Simulation summary

amorphous Al2O3 with 7.2 OH per nm², MoO2Cl2 adsorbed on a full inhibitor layer of pyrrole (bound by pyrrole + OH* → C4H4N* + H2O; 2.7 per nm²), 1.11 nm² cell; optB88-vdW//r2SCAN+rVV10 (remark: not checked against measurements; one patch of a glass that a learned potential made; the slab has a lower form); molecular adsorption energy (negative if bound) -1.17 eV
amorphous Si3N4 with 4.3 NH2 and 4.3 NH per nm², MoCl5 adsorbed on a full inhibitor layer of CF3COOH (bound by CF3COOH + NH2* → C2O2F3* + NH3; 3.4 per nm²), 1.16 nm² cell; r2SCAN+rVV10 (remark: not checked against measurements; one patch of a glass that a learned potential made; the slab has a lower form); molecular adsorption energy (negative if bound) -0.70 eV
amorphous SiO2 with 4.1 Si-CH3 per nm², MoCl5 adsorbed, 1.45 nm² cell; HSE06-D3(BJ)//r2SCAN+rVV10 (remark: not checked against measurements; one patch of a glass that a learned potential made; the slab may have a lower form); molecular adsorption energy (negative if bound) -0.75 eV
a-Ta₂O₅ slab with 4.7 surface OH per nm², bis(ethylcyclopentadienyl)ruthenium adsorbed on a full inhibitor layer of trimethoxy(propyl)silane (bound by Si(nPr)(OMe)3 + H* → SiC5H13O2* + CH4O; 1.6 per nm²), less one molecule per cell,, 1.27 nm² surface unit cell; rev-vdW-DF2//r2SCAN+rVV10 (remark: not checked against measurements; one patch of a glass that a learned potential made; the slab has a lower form); molecular adsorption energy (negative if bound) -1.01 eV
amorphous HfO2 with 6.7 OH per nm², TiCl4 adsorbed, 1.19 nm² cell; rev-vdW-DF2//r2SCAN+rVV10 (remark: not checked against measurements; includes a surface proton's move; one patch of a glass that a learned potential made; the adsorbed molecule has a nearly broken bond); molecular adsorption energy (negative if bound) -1.76 eV
OH-terminated a-WO₃ (4.1 OH/nm²) as a model for tungsten native oxide, tetrakis(dimethylamido)hafnium adsorbed on a full inhibitor layer of (dimethylamino)trimethylsilane (bound by SiMe3(NMe2) + H* → SiC3H9* + C2H7N; 2.7 per nm²), 1.46 nm² surface unit cell; HSE06-D3(BJ)//r2SCAN+rVV10 (remark: not checked against measurements; one patch of a glass that a learned potential made); molecular adsorption energy (negative if bound) -0.76 eV
clean (100) surface of TiN, tricarbonyl(trimethylenemethane)ruthenium adsorbed on a full inhibitor layer of 1-hexyne (bound by BuCCH → C6H9* + ½ H2; 5.6 per nm²), 1.78 nm² surface unit cell; r2SCAN+rVV10 (remark: not checked against measurements; its electronic state is in doubt); molecular adsorption energy (negative if bound) -0.40 eV
pristine W(110), Mo(CO)6 adsorbed on a full inhibitor layer of hexafluoroacetylacetone (enol) (bound by Hhfac → C5HO2F6* + ½ H2; 2.0 per nm²), 1.48 nm² surface unit cell; optB88-vdW//r2SCAN+rVV10 (remark: not checked against measurements); molecular adsorption energy (negative if bound) -0.81 eV
pristine Ru(0001), bis(ethylcyclopentadienyl)ruthenium adsorbed on a full inhibitor layer of benzotriazole (bound by benzotriazole → C6H5N3*; 1.9 per nm²), 1.57 nm² surface unit cell; r2SCAN+rVV10 (remark: not checked against measurements); molecular adsorption energy (negative if bound) -1.15 eV
pristine Cu(111), RuO4 adsorbed on a full inhibitor layer of HCOOH (bound by HCOOH → CHO2* + ½ H2; 6.7 per nm²), 1.48 nm² surface unit cell; rev-vdW-DF2//r2SCAN+rVV10 (remark: not checked against measurements; the inhibitors move aside, over an unknown barrier); molecular adsorption energy (negative if bound) -0.90 eV
pristine Mo(110), butanethiol adsorbed, 1.12 nm² surface unit cell; r2SCAN+rVV10; molecular adsorption energy (negative if bound) -2.05 eV
a-TiO₂ slab with 4.1 surface OH per nm², tetrakis(dimethylamido)titanium adsorbed on a full inhibitor layer of butanethiol (bound by BuSH + OH* → C4H9S* + H2O; 2.7 per nm²), 1.46 nm² surface unit cell; optB88-vdW//r2SCAN+rVV10 (remark: not checked against measurements; one patch of a glass that a learned potential made); molecular adsorption energy (negative if bound) -1.71 eV
hydroxylated m-ZrO₂(-111) slab carrying 4.5 bridging OH per nm², tetrakis(dimethylamido)hafnium adsorbed on a full inhibitor layer of butanal (bound by butanal + H* → C4H9O*; 3.0 per nm²), 1.33 nm² surface unit cell; ωB97M-V//r2SCAN+rVV10 (remark: not checked against measurements); molecular adsorption energy (negative if bound) -0.92 eV